DFT results

* NdRu2Si2 [I4/mmm]: DFT-r2SCAN electrons per atom (filled shells, Nd 5d) 2.1, band centre from the Fermi level (filled shells, Nd 5d) -2.70 eV, electrons per atom (filled shells, Ru 4d) 7.5, band centre from the Fermi level (filled shells, Ru 4d) -2.45 eV, electrons per atom (filled shells, Si 3p) 2.7, band centre from the Fermi level (filled shells, Si 3p) -3.39 eV
* Mg4B6O12S [I-43m, cubic]: DFT-r2SCAN electrons per atom (filled shells, B 2p) 1.1, band centre from the valence band top (filled shells, B 2p) -5.60 eV, electrons per atom (filled shells, O 2p) 5.1, band centre from the valence band top (filled shells, O 2p) -2.98 eV, electrons per atom (filled shells, S 3p) 5.5, band centre from the valence band top (filled shells, S 3p) -0.46 eV
* Mn2HgCs3Br9 [R3m, rhombohedral]: r2SCAN+U+rVV10 electrons per atom (filled shells, Br 4p) 5.6, band centre from the valence band top (filled shells, Br 4p) -1.83 eV
* ZnCo2Ti2 [P4/mbm, tetragonal]: DFT-r2SCAN electrons per atom (filled shells, Ti 3d) 3.0, band centre from the Fermi level (filled shells, Ti 3d) -2.10 eV, electrons per atom (filled shells, Co 3d) 7.9, band centre from the Fermi level (filled shells, Co 3d) -2.03 eV, electrons per atom (filled shells, Zn 3d) 9.9, band centre from the Fermi level (filled shells, Zn 3d) -7.31 eV
* Ni3PtO6 [P21/c]: r2SCAN+U electrons per atom (filled shells, Ni 3d) 8.1, band centre from the Fermi level (filled shells, Ni 3d) -3.37 eV, electrons per atom (filled shells, Pt 5d) 7.4, band centre from the Fermi level (filled shells, Pt 5d) -4.36 eV, electrons per atom (filled shells, O 2p) 5.0, band centre from the Fermi level (filled shells, O 2p) -3.79 eV
* AlGa3IrSr [Pmma, orthorhombic]: DFT-r2SCAN electrons per atom (filled shells, Al 3p) 2.0, band centre from the Fermi level (filled shells, Al 3p) -4.42 eV
* LaCu13 [Fm-3c]: DFT-r2SCAN electrons per atom (filled shells, La 5d) 2.3, band centre from the Fermi level (filled shells, La 5d) -2.81 eV, electrons per atom (filled shells, La 4f) 0.2, band centre from the Fermi level (filled shells, La 4f) -2.10 eV, electrons per atom (filled shells, Cu 3d) 9.8, band centre from the Fermi level (filled shells, Cu 3d) -3.13 eV
* PdNb2Ta [P4mm, tetragonal]: DFT-r2SCAN electrons per atom (filled shells, Ta 5d) 3.8, band centre from the Fermi level (filled shells, Ta 5d) -2.31 eV, electrons per atom (filled shells, Nb 4d) 4.3, band centre from the Fermi level (filled shells, Nb 4d) -2.07 eV, electrons per atom (filled shells, Pd 4d) 9.1, band centre from the Fermi level (filled shells, Pd 4d) -3.93 eV